DFT results

Task: estimate the TASK result for the (110) surface of fluorite-type radium fluoride (d_slab = 4.5 Å).
Answer: ionization energy 6.81 eV

Q: What does DFT-r2SCAN give for an arsenic-for-oxygen substitution (As_O) in calcium oxide (CaO) (1 of 16 replaced)?
A: The calculated widest gap near the Fermi level is 2.713 eV and the calculated gap between filled and empty levels is 0.000 eV.
When undoped CaO (rock-salt, Fm-3m) is measured, the band gap is 7.09 eV.

Task: estimate the DFT-r2SCAN result for the (110) surface of TiV2Mo (F-43m, cubic) (d_slab = 6.5 Å).
Answer: mean distance to the nearest neighbour 2.575 Å, distance between the film's outermost nuclei 4.356 Å and shortest distance between two atoms 2.474 Å

Q: What does r²SCAN+rVV10 give for an atomically thin sheet of Sc2S2BrI (Pmm2, orthorhombic) (number of layers: 2) (remark: doubtful)?
A: The electron affinity is 4.29 eV.

Task: estimate the DFT-HSE06 result for a cadmium-for-magnesium substitution (Cd_Mg) in magnesium cyanamide (MgCN2) (R-3m, rhombohedral) (1 of 8 replaced).
Answer: calculated widest gap near the Fermi level 4.400 eV and calculated gap between filled and empty levels 4.400 eV

Task: estimate the DFT-PBEsol result for a vanadium-for-niobium substitution (site 1 of 4) in Nb6WIr (Amm2, orthorhombic) (1 of 24 replaced).
Answer: density of states within about 0.4 eV of the Fermi level 0.709 states/eV per atom

Q: What does DFT-r2SCAN give for WIrO4 (Cmmm, orthorhombic)?
A: The density of states within about 0.2 eV of the Fermi level is 0.234 states/eV per atom.

Task: estimate the DFT (LDA) result for Nb2CrB2 (P4/mbm, tetragonal).
Answer: energy of formation -0.67 eV/atom

Q: What does HSE12s give for LaScSe2 (R-3m, rhombohedral)?
A: The density of states within about 0.2 eV of the Fermi level is 0.448 states/eV per atom and the mean Fermi velocity is 6.528 10⁵ m/s.

Task: estimate the DFT-PBEsol result for the (0001) surface of Au2Sn3 (P63/mmc, hexagonal) (d_slab = 19.7 Å).
Answer: surface energy 0.62 J/m2

Q: What does DFT-r2SCAN give for neutral antisite gold on the silver sublattice (Au_Ag) in Au6Ag2Ge (Cmmm, orthorhombic) (supercell size: 27 atoms)?
A: The mean outward shift of the defect site's first shell of neighbours is 0.005 Å.

Task: estimate the vdW-DF2 result for a neutral Sb-on-Ga antisite (site 2 of 2) in In2Ga3As4Sb (I-4m2) (30-atom cell, from the pure elements) (remark: doubtful: it includes the strain energy of another functional's geometry).
Answer: defect formation energy 2.71 eV